crystal, system, theory, remark, ¹⁷O quadrupolar coupling constant C_Q [MHz]
low-density non-crystalline InGaZnO4 (mass density 5.53 g/cm³), "O atom (bonded to 1 In, 1 Ga and 1 Zn; 3.54 Å from the defect) at interstitial H (charge +1; as a hydroxyl; nearest metals Zn at 2.5 Å, Ga at 2.5 Å, Zn at 2.5 Å, Ga at 2.7 Å and Zn at 3.0 Å)", LAK on r2SCAN geometries, such values missed their lab check; a learned potential made the glass, 5.12